First-principles data

- CuRbAsCl6 (C2): r2SCAN+rVV10 nearest neighbours (Cu–Cl) 2.23 Å, nearest neighbours (As–Cl) 2.31 Å, nearest neighbours (Rb–Cl) 3.21 Å
- SnTaS4 (C2/m): r2SCAN+rVV10 formation energy -0.81 eV per atom
- AuIn2Te4 (P3m1): r2SCAN+rVV10 permittivity at 633 nm (ε1) 9.1, permittivity at 633 nm (ε2) 8.4
- Mg2Ga9Sn (P4/mmm): r2SCAN states at the Fermi level 0.35 per eV per atom
- RbH2SeI (Pmma): r2SCAN+rVV10 field gradient Vzz (Rb) 3.42 ×10²¹ V/m², field gradient's asymmetry (Rb) 0.26, quadrupole coupling size (Rb) 11.0 MHz, highest NQR line (Rb) 5.58 MHz, field gradient Vzz (H) 1.47 ×10²¹ V/m², field gradient's asymmetry (H) 0.15
- Ni3Ge (Fm-3m): r2SCAN states at the Fermi level 0.66 per eV per atom
- ZnNi3Ca2P4 (P-4m2): r2SCAN permittivity at 633 nm (ε1) -1.1, permittivity at 633 nm (ε2) 8.6
- LiRb2SbBr6 (Fm-3m): r2SCAN+SOC r2SCAN gap with the coupling 2.53 eV